Simulation summary

compound; system; method; remark; change in adsorption energy relative to the clean surface (positive = weaker binding) [eV]
SiCl4 on nickel-terminated δ-Ni2Si(100) (axes b < a < c) with a pre-existing CH2CHCH2 coverage of 2.9 per nm²; surface cell area 1.05 nm²; RPBE//rev-vdW-DF2; "the same calculation in rev-vdW-DF2 missed its lab check on clean surfaces; it binds differently on the clean surface"; 0.23
MoF5 adsorbed on Mo(110) precovered with 7.1 CH3 per nm²; 1.12 nm² cell; r2SCAN+rVV10//rev-vdW-DF2; "the same calculation in rev-vdW-DF2 missed its lab check on clean surfaces; the layer rearranges into a higher form than its reference, and a lower one may exist; an adsorbed state may be short-lived; it may split as it lands"; 1.32
SiH2Cl adsorbed on Si-terminated CoSi2(111) precovered with 2.7 Me-amd per nm²; 1.49 nm² cell, Me-amd: N,N'-dimethylacetamidinate; rev-vdW-DF2; "this method missed its lab check on clean surfaces; the layer has a lower arrangement that the search missed; the clean surface's cell may differ in width"; -0.45
chemisorbed atomic H on an Ru(10-15) surface carrying 1.2 × 10¹⁴ cyclohexa-1,3-diene molecules per cm²; 1.69 nm² cell, chd: 1,3-cyclohexadiene; optB88-vdW//rev-vdW-DF2; "the same calculation in rev-vdW-DF2 missed its lab check on clean surfaces; the clean surface's cell may differ in width"; 0.04
Mo((CH3)3CN)2(N(CH3)2)2 adsorbed on Si-terminated tetragonal MoSi2(112) precovered with 4.8 CH3 per nm²; surface cell area 1.65 nm²; rev-vdW-DF2; "this method missed its lab check on clean surfaces; it binds differently on the clean surface"; 2.50
HCOOH adsorbed on Rh(111) precovered with 1.9 (EtCp) per nm²; 1.57 nm² cell; RPBE//rev-vdW-DF2; "the same calculation in rev-vdW-DF2 missed its lab check on clean surfaces; an adsorbed state may be short-lived; the clean surface's cell may differ in width"; 0.36
IrCl3 adsorbed on Si-terminated IrSi(011) (axes b < a < c) precovered with 7.6 CH3 per nm²; surface cell area 1.57 nm²; RPBE//rev-vdW-DF2; "the same calculation in rev-vdW-DF2 missed its lab check on clean surfaces; the layer rearranges into a higher form than its reference, and a lower one may exist; it may split as it lands; a bond is so stretched that an adsorbate may be little more than its pieces; an adsorbed state may be short-lived"; 3.45
AlH(CH3) adsorbed on Al-terminated θ-CuAl2(001) precovered with 1.1 iPr-amd per nm²; 1.83 nm² cell, iPr-amd: N,N'-diisopropylacetamidinate; RPBE//rev-vdW-DF2; "the same calculation in rev-vdW-DF2 missed its lab check on clean surfaces; the clean surface's cell may differ in width"; 0.29
AlH(CH3)2 on Al/Sc-terminated Al3Sc(111) in the presence of preadsorbed bromine (8.6 × 10¹⁴ atoms/cm²); surface cell area 1.16 nm²; optB88-vdW//rev-vdW-DF2; "the same calculation in rev-vdW-DF2 missed its lab check on clean surfaces; an adsorbed state may be short-lived; it binds differently on the clean surface"; 0.72
H2O adsorbed on Ir(111) precovered with 2.5 Me-amd per nm²; 1.61 nm² cell, Me-amd: N,N'-dimethylacetamidinate; r2SCAN+rVV10//rev-vdW-DF2; "the same calculation in rev-vdW-DF2 missed its lab check on clean surfaces; the clean surface's cell may differ in width; it binds differently on the clean surface"; 0.08
Al(C2H5)3 adsorbed on Al-terminated RuAl(100) precovered with 2.5 (EtCp) per nm²; surface cell area 1.61 nm²; optB88-vdW//rev-vdW-DF2; "the same calculation in rev-vdW-DF2 missed its lab check on clean surfaces; the clean surface's cell may differ in width; it binds differently on the clean surface"; 0.68
NbBr5 adsorbed on Si-terminated NbSi2(10-12) precovered with 9.8 H per nm²; surface cell area 1.53 nm²; rev-vdW-DF2; "this method missed its lab check on clean surfaces; the surface itself rearranges; the layer rearranges into a higher form than its reference, and a lower one may exist; it may split as it lands; an adsorbed state may be short-lived"; 1.37
WOCl4 adsorbed on Si-terminated tetragonal WSi2(112) precovered with 7.2 H per nm²; 1.24 nm² cell; r2SCAN+rVV10//rev-vdW-DF2; "the same calculation in rev-vdW-DF2 missed its lab check on clean surfaces; the layer rearranges into a higher form than its reference, and a lower one may exist; an adsorbed state may be short-lived"; 0.68
Al(CH3)2Cl on Al-terminated Al3Ta(110) with a preadsorbed CH3O density of 8.6 × 10¹⁴ cm⁻²; surface cell area 1.4 nm²; RPBE//rev-vdW-DF2; "the same calculation in rev-vdW-DF2 missed its lab check on clean surfaces; an adsorbed state may be short-lived; the layer has a lower arrangement that the search missed; it binds differently on the clean surface"; 0.84
Al(CH3)2Cl on Al/Co-terminated CoAl(110) in the presence of preadsorbed chlorine (6.6 × 10¹⁴ atoms/cm²); surface cell area 0.91 nm²; RPBE//rev-vdW-DF2; "the same calculation in rev-vdW-DF2 missed its lab check on clean surfaces; an adsorbed state may be short-lived; it may split as it lands; it binds differently on the clean surface"; 1.74
RhF6 adsorbed on Si-terminated MnP-type RhSi(011) (axes b < a < c) precovered with 7.6 CH3 per nm²; surface cell area 1.58 nm²; rev-vdW-DF2; "this method missed its lab check on clean surfaces; the layer rearranges into a higher form than its reference, and a lower one may exist; it may split as it lands; the search may have missed a lower arrangement of the layer"; 1.50
Ta(CH3)3Cl2 on Si-terminated TaSi2(10-12) with a preadsorbed N(CH3)2 density of 3.9 × 10¹⁴ cm⁻²; surface cell area 1.53 nm²; optB88-vdW//rev-vdW-DF2; "the same calculation in rev-vdW-DF2 missed its lab check on clean surfaces; it binds differently on the clean surface"; 0.41
Ni(CO)4 adsorbed on Si-terminated NiSi2(111) precovered with 15.6 Ni per nm²; 1.15 nm² cell; r2SCAN+rVV10//rev-vdW-DF2; "the same calculation in rev-vdW-DF2 missed its lab check on clean surfaces; an adsorbed state may be short-lived; it may split as it lands; it binds differently on the clean surface"; -1.09
Si2H6(ads) on (Ni,Si)-terminated NiSi(111) with PF3(ads) already present at 2.6 nm⁻²; surface cell area 1.16 nm²; r2SCAN+rVV10//rev-vdW-DF2; "the same calculation in rev-vdW-DF2 missed its lab check on clean surfaces; an adsorbed state may be short-lived; it binds differently on the clean surface"; 0.18
MoI4 adsorbed on Si-terminated Mo3Si(110) precovered with 7.4 Cl per nm²; surface cell area 1.35 nm²; rev-vdW-DF2; "this method missed its lab check on clean surfaces; the layer rearranges into a higher form than its reference, and a lower one may exist; it may split as it lands; it binds differently on the clean surface"; 2.94
SiH3CH3 on Si-terminated C54 TiSi2(111) with preadsorbed N(CH3)2 (3.7 nm⁻²); surface cell area 1.36 nm²; optB88-vdW//rev-vdW-DF2; "the same calculation in rev-vdW-DF2 missed its lab check on clean surfaces; it binds differently on the clean surface"; 0.02
adsorbed Al(CH3)3 on the Al-terminated (110) surface of Al3Ti at a preadsorbed Al coverage of 17.1 atoms nm⁻²; surface cell area 1.4 nm²; optB88-vdW//rev-vdW-DF2; "the same calculation in rev-vdW-DF2 missed its lab check on clean surfaces; an adsorbed state may be short-lived"; 0.09
SiH3CH3(ads) on (Co,Si)-terminated CoSi(100) with CH2CHCH2(ads) already present at 3.4 nm⁻²; surface cell area 1.17 nm²; r2SCAN+rVV10//rev-vdW-DF2; "the same calculation in rev-vdW-DF2 missed its lab check on clean surfaces; the layer rearranges into a higher form than its reference, and a lower one may exist; it may split as it lands; the slab's lower magnetic state isn't used"; 0.56
AlCl3 adsorbate on the Al/Ni-terminated NiAl(110) surface carrying 3.0 C2H5C5H4 per nm²; surface cell area 1.64 nm²; optB88-vdW//rev-vdW-DF2; "the same calculation in rev-vdW-DF2 missed its lab check on clean surfaces; the clean surface's cell may differ in width; it binds differently on the clean surface"; 0.26